Calculated properties

Crystal, Symmetry, Case, Method, Result, measured
ZnAl4As2Se4, "C222, orthorhombic", -, r2SCAN+rVV10, mass density 4.12 g cm⁻³; E_compound − E_competing phases 13 meV atom⁻¹; cohesive energy Ec 3.88 eV/atom, -
V2Ga2C, "P-3m1, trigonal", -, r²SCAN, mass density 6.56 g cm⁻³; cohesive energy Ec 4.87 eV/atom; electronic DOS g(EF) 0.778 per eV per atom, -
Ti3Mo2N5, "P6_3/mmc, hexagonal", -, r²SCAN, mass density 6.93 g cm⁻³; cohesive energy Ec 6.21 eV/atom; electronic DOS g(EF) 0.496 per eV per atom, -
MgZr8Al2Pb3SnN4, "P3m1, trigonal", -, r²SCAN, mass density 7.46 g cm⁻³; E_compound − E_competing phases 94 meV atom⁻¹; cohesive energy Ec 5.47 eV/atom; electronic DOS g(EF) 0.39 per eV per atom, -
MoIn16Al15Sb31Te, "Cm, monoclinic", -, r2SCAN+rVV10, mass density 5.08 g cm⁻³; E_compound − E_competing phases 54 meV atom⁻¹; cohesive energy Ec 3.20 eV/atom; electronic DOS g(EF) 0.00 per eV per atom, -
Li2Y2Ge3, "Cmcm, orthorhombic", -, r²SCAN, mass density 5.08 g cm⁻³; E_compound − E_competing phases -1 meV atom⁻¹; cohesive energy Ec 4.05 eV/atom; electronic DOS g(EF) 0.20 per eV per atom, -
In2GeTe, "P-4m2, tetragonal", -, PBEsol, mass density 5.54 g cm⁻³; E_compound − E_competing phases 55 meV atom⁻¹; electronic DOS g(EF) 0.00 per eV per atom, -
ordered ZnSe0.2S0.8, "I-4m2, tetragonal", -, r²SCAN, mass density 4.40 g cm⁻³; E_compound − E_competing phases 6 meV atom⁻¹; cohesive energy Ec 3.12 eV/atom, -
Ti3TaN4, "R-3m, rhombohedral", -, r²SCAN, mass density 8.08 g cm⁻³; cohesive energy Ec 6.86 eV/atom; electronic DOS g(EF) 0.416 per eV per atom, -
GeAs2Te4, "R-3m, rhombohedral", -, r2SCAN+D4, mass density 6.29 g cm⁻³; E_compound − E_competing phases 32 meV atom⁻¹, "density 6.26 g/cm³ (trigonal, X-ray density)"
Sr3In4Se5, "P-3m1, trigonal", -, r2SCAN+rVV10, mass density 5.28 g cm⁻³; E_compound − E_competing phases 52 meV atom⁻¹; cohesive energy Ec 3.85 eV/atom, -
ScCoSb, "F-43m, cubic", -, r²SCAN, mass density 6.60 g cm⁻³; E_compound − E_competing phases 129 meV atom⁻¹; cohesive energy Ec 4.38 eV/atom; electronic DOS g(EF) 1.05 per eV per atom, -
Ti3Tl2B4, "R-3m, rhombohedral", -, r²SCAN, mass density 8.57 g cm⁻³; cohesive energy Ec 5.41 eV/atom; electronic DOS g(EF) 0.473 per eV per atom, -
Ta5VN6, "P-6m2, hexagonal", -, r²SCAN, mass density 13.78 g cm⁻³; cohesive energy Ec 7.42 eV/atom; electronic DOS g(EF) 0.037 per eV per atom, -
Li4CaAs2, "R-3m, rhombohedral", -, r2SCAN+rVV10, mass density 2.91 g cm⁻³; E_compound − E_competing phases 7 meV atom⁻¹; cohesive energy Ec 3.11 eV/atom, -
BaHg3ZnTe5, "P2_13, cubic", -, r2SCAN+rVV10, mass density 7.07 g cm⁻³; cohesive energy Ec 2.46 eV/atom, -
ordered Hg0.2Zn0.8Se0.2S0.8, "I-4, tetragonal", -, r2SCAN+rVV10, mass density 5.28 g cm⁻³; E_compound − E_competing phases 43 meV atom⁻¹; cohesive energy Ec 3.03 eV/atom, -
ScNbFeAl3, "P-3m1, trigonal", -, r²SCAN, mass density 4.74 g cm⁻³; E_compound − E_competing phases 30 meV atom⁻¹; cohesive energy Ec 4.72 eV/atom; electronic DOS g(EF) 0.50 per eV per atom, -
HfZr2Si, "P4_2/n, tetragonal", -, r²SCAN, mass density 7.92 g cm⁻³; E_compound − E_competing phases 32 meV atom⁻¹; cohesive energy Ec 6.19 eV/atom; electronic DOS g(EF) 0.91 per eV per atom, -
SiTe2, "I-42d, tetragonal", spin-unpolarized, r2SCAN+rVV10, mass density 4.73 g cm⁻³; cohesive energy Ec 3.35 eV/atom, "SiTe2 (CdI2 type, P-3m1): density 4.39 g/cm³ (pycnometry)"
Bi23MoSbAs7Te24, "Cm, monoclinic", -, r2SCAN+rVV10, mass density 7.59 g cm⁻³; E_compound − E_competing phases 100 meV atom⁻¹; cohesive energy Ec 2.78 eV/atom, -
TiWCo2Ge2, I-42d, -, r²SCAN, mass density 9.43 g cm⁻³; E_compound − E_competing phases -52 meV atom⁻¹; cohesive energy Ec 5.36 eV/atom, -
CoVTe2, "P-3m1, trigonal", -, r²SCAN, mass density 7.30 g cm⁻³; E_compound − E_competing phases 95 meV atom⁻¹; cohesive energy Ec 3.79 eV/atom; electronic DOS g(EF) 0.55 per eV per atom, -
MgZnAlO2(BO3), Pbam, -, r²SCAN, mass density 4.22 g cm⁻³; E_compound − E_competing phases 42 meV atom⁻¹; cohesive energy Ec 5.71 eV/atom, -
Ca7AgGe7(PF6)F42, "R3, rhombohedral", -, r²SCAN, mass density 3.42 g cm⁻³; E_compound − E_competing phases 20 meV atom⁻¹; cohesive energy Ec 4.58 eV/atom, -
ScSeS, "Pnma, orthorhombic", -, r2SCAN+rVV10, mass density 3.56 g cm⁻³; E_compound − E_competing phases 304 meV atom⁻¹; cohesive energy Ec 4.81 eV/atom; electronic DOS g(EF) 0.31 per eV per atom, -
Gd8Bi2O15, "P-3m1, trigonal", -, r²SCAN, mass density 8.82 g cm⁻³; E_compound − E_competing phases 63 meV atom⁻¹; cohesive energy Ec 6.36 eV/atom, -
ordered BeGe0.4Si0.6N2, "I-4, tetragonal", -, r²SCAN, mass density 3.97 g cm⁻³; E_compound − E_competing phases 7 meV atom⁻¹; cohesive energy Ec 5.57 eV/atom, -
LiGa5S8, "C2, monoclinic", -, r2SCAN+rVV10, mass density 3.51 g cm⁻³; E_compound − E_competing phases 2 meV atom⁻¹; cohesive energy Ec 3.88 eV/atom, -
RbTi2(PO4)3, "P2_13, cubic", -, r²SCAN, mass density 3.25 g cm⁻³; E_compound − E_competing phases -21 meV atom⁻¹; cohesive energy Ec 5.81 eV/atom, -
Zn38PtGeTe40, Pm, -, r2SCAN+rVV10, mass density 5.79 g cm⁻³; E_compound − E_competing phases 39 meV atom⁻¹; cohesive energy Ec 2.67 eV/atom, -
ordered ZnGa0.5Al0.5AsS, "Pm, monoclinic", -, r²SCAN, mass density 4.32 g cm⁻³; E_compound − E_competing phases 21 meV atom⁻¹; cohesive energy Ec 3.37 eV/atom, -